Simulation summary

Compound	Symmetry	Case	Method	Remark	Result
a-InGaZnO (In:Ga:Zn = 1:3:6)	-	O atom (bonded to 2 Ga and 1 Zn; to 1 In, 2 Ga and 1 Zn without the defect; 3.20 Å from the defect) at an O vacancy with one H 2.4 Å away (charge -1; as H on metal; the missing O was bonded to 2 In, 1 Ga and 1 Zn; the metals nearest to the vacant site are In at 1.7 Å, Ga at 1.9 Å, Zn at 2.3 Å, In at 2.6 Å and Zn at 3.4 Å)	r2SCAN	such values missed their lab check; a learned potential made the glass; it may ionize in a larger cell; metals trap two of the electrons, and in HSE06 such forms are almost never as stable as charge +1	¹⁷O NMR quadrupolar coupling parameter C_Q 4.48 MHz; EFG asymmetry parameter η 0.22
rearranged form of fluorinated monoclinic HfO2(-111), with F, then modified (O replaced by 2 F: 1.5 per nm²)	-	recoil ejection of HfF5 from the surface, E_kick = 13.84 eV away from the surface along its normal, on HfF5 as a whole incl. bridging ligands, single run, 2 Hf-O, 1 Hf-F and 5 F-Hf anchoring bonds, Hf 3.77 Å below the topmost atom, 1.31 nm² cell, 0 K	r2SCAN molecular dynamics	may be off, as the trajectory didn't conserve energy well	change in potential energy ΔU at t = 166.11 fs 7.80 eV; change in potential energy ΔU at t = 195.79 fs 8.98 eV; change in potential energy ΔU at t = 231.21 fs 7.71 eV; change in potential energy ΔU at t = 278.42 fs 8.42 eV; change in potential energy ΔU at t = 327.51 fs 8.66 eV
clean (-111) surface of monoclinic ZrO2	-	ordered monolayer of the phosphonic acid C11H25O4P (R-PO(OH)2 → RPO3H* + H*, R = 11-hydroxyundecyl, H* on a surface anion), 2.25 molecules/nm², 1 per cell	rev-vdW-DF2	protons moved, so the layer isn't quite the equation's product	number of gauche dihedrals in the tail chains 0 per cell; mean number of adsorbate–substrate bonds 3 per molecule; average O–Zr bond length (molecule–surface) 2.20 Å
a-InGaZnO (In:Ga:Zn = 2:1:2)	-	O atom (neighbours Zn at 2.01 Å (which has 4 O), In at 2.03 Å (4 O), In at 2.10 Å (5 O)), quenched, defect-free, sample ID 6	LAK ΔSCF on r2SCAN geometries	not checked against measurements; a learned potential made the glass	O 1s core-level shift (CLS) from the mean O binding energy in the pristine film -0.48 eV
amorphous SiO2 with 4.1 F per nm²	-	etch step (*O)SiF3 + CF2(g) → SiF3-CF2-*O (CF2 inserting into the Si-O back bond; once the site has reacted with 2 HF), at a site with one Si that starts bonded to F at 1.56, F at 1.57, F at 1.57 and O at 1.60 Å, whose 1.60 Å bond breaks, 1.45 nm² cell	r2SCAN+rVV10	one patch of a glass that a learned potential made; one site of one small amorphous model; the surface is metastable, as it has a lower form	dipole change Δμ per cell along the outward surface normal (adsorbed-product state minus starting surface) 0.03 e Å
fluorine incorporated in place of oxygen in an amorphous In-Ga-O network (In-to-Ga ratio of 1 to 1)	-	-	DD-PBE0	a learned potential made the glass; not checked against measurements; the sites that gave a value needn't be typical	standard deviation over sites of the Fermi level, counted upwards from the conduction band minimum, at which the ion takes two electrons and parts into a neutral O vacancy and a distant ion (charge +1) 0.23 eV
alpha-Al2O3	R-3c	Ag on Al's site, charge 0, spin 1, about C3 symmetry, nucleus: O with 3 Al at 1.84 to 1.99 Å and 1 Ag at 2.13 Å, 2.13 Å from the atom with the most spin, mean of 3 alike	HSE06	-	p contribution to the site's PAW-sphere spin magnetisation 0.160 electrons
AlN(10-10), with one NH2 on each top Al and one H on each top N	-	band of the wag of NH2 bonded to Al (the lower in wavenumber of 2 such; 2 modes per cell) at the reacting site before the step N-H* + N-Hf(NH2)3* → (N)2Hf(NH2)2* + NH3 (earlier: HfCl4 binds at N-H and loses Cl as HCl, then NH3 replaces the grafted group's Cl with NH2, releasing HCl (three times)), 0.9 nm² cell	PBEsol	another conformer than in r2SCAN+rVV10	intensity-weighted band centre (harmonic) 629 cm⁻¹
otherwise clean (110)-oriented AlAs surface	-	reaction AsH2C(CH3)3(g) + Cl* → AsHC(CH3)3* + HCl(g) (exchange with a surface group; the molecule's H atom bonds to the surface group's Cl atom, and the rest of the molecule stays on the surface) at a surface Al atom, neighbouring As capped by H, 1.36 nm² simulation cell	ωB97M-V//r2SCAN+rVV10	not checked against measurements; no saddle was found	activation barrier relative to the adsorbed state 2.56 eV
Ir(111), with a quarter layer of O in fcc hollows (2×2)	-	band of the C-H stretch of CH bonded to two C and Ru (the lower in wavenumber of 2 such; one mode per cell) at the reacting site after the step Ru(EtCp)2 → C14H17Ru* + H* (Ru(EtCp)2 dissociates at a C-H bond of an ethyl's CH3), 1.0 nm² cell	r2SCAN+rVV10	such values missed their lab check in r2SCAN+rVV10; the product may have lower forms	harmonic vibrational frequency 3145 cm⁻¹; anharmonic frequency (Morse estimate) 3005 cm⁻¹; harmonic frequency ω of the deuterated analog (D for H) 2329 cm⁻¹
F-43m ZnTe with [Sb_Te] = 1.1×10²¹ cm⁻³ (6.25% of Te sites)	-	periodic dopant array, charge state q = 0, cell fixed to the undoped r2SCAN+rVV10 lattice, no SOC	LAK on r2SCAN geometries	not checked against measurements	EV − EF 0.200 eV; conduction band minimum relative to the Fermi level 2.200 eV
InAlP2 (P-4m2) with C on 3.12% of the In sites (3.4×10²⁰ cm⁻³)	-	ordered alloy, periodic array of neutral dopants, at the undoped r2SCAN lattice, site symmetry m, no spin-orbit coupling	TASK on r2SCAN geometries	not checked against measurements; another form is close in energy, and other methods may prefer it	ΔE on doping, lowest split VBM level (minority spin) -0.121 eV; spectral weight of the lowest sublevel of the split VB edge for minority spin 20 %; doping-induced shift of the second-lowest level of the split valence band edge (minority spin) 0.003 eV; minority-spin spectral weight carried by the second-lowest level arising from the splitting of the valence band maximum (VBM) 47 %; shift on doping of the third-lowest level into which the valence band edge splits, minority spin 0.140 eV; relative spectral weight of the third-lowest level of the split VB edge, minority spin 26 %